Calculated properties

Calculations on Cd2PtBr8 (space group C2/m) with r²SCAN+rVV10 yield a principal EFG component V_zz at the Cd site of 9.11 ×10²¹ V/m² and a Cd-site field-gradient asymmetry parameter of 0.25.
With r2SCAN, we obtain for Fe2Ni9Au (space group P4/mmm) a 3d orbital population per Fe atom (occupied states) of 6.6, a Fe 3d-band center vs. E_F (occupied states) of -3.66 eV, a 3d orbital population per Ni atom (occupied states) of 8.8, a Ni 3d-band center vs. E_F (occupied states) of -2.25 eV, a 5d orbital population per Au atom (occupied states) of 9.6 and an Au 5d-band center vs. E_F (occupied states) of -5.44 eV.